Q: What does r2SCAN give for Y6SbS6 (R-3)?
A: The minimum principal-axis plasma energy ħω_p,min is 3.59 eV, the middle principal plasma frequency normalised by the highest is 1, the α_sol (flat surface) is 57 %, the daylight transmittance at a film thickness of 200 nm is 19 %, the plasmonic FOM (−Re ε/Im ε) at 555 nm is 0.00 and the R(555 nm) is 10 %.